tetragonal ordered Ba0.8Ca0.2Zn (P4/mmm, No. 123); r2SCAN; wavelength at the reflectance minimum 650 nm; reflectance R(λ_dip) 54 %
tetragonal Ca4YZn5 (P4/mmm, No. 123); r2SCAN; wavelength at the reflectance minimum 580 nm; reflectance R(λ_dip) 44 %
rhombohedral ScZn17Al (R3m, No. 160); r2SCAN; wavelength at the reflectance minimum 700 nm; reflectance R(λ_dip) 68 %
hexagonal HfZrSnN (P-6m2, No. 187); r2SCAN; wavelength at the reflectance minimum 630 nm; reflectance R(λ_dip) 51 %